DFT results

| Compound | Symmetry | Case | Theory | Remark | ΔE_sub [eV] |
|---|---|---|---|---|---|
| NbW3S7Se | Cm, #8 | As substituting for S (site 4 of 7), 1 of 14 replaced | HSE06+D3(BJ) | doubtful: it includes the strain energy of another functional's geometry | 2.44 |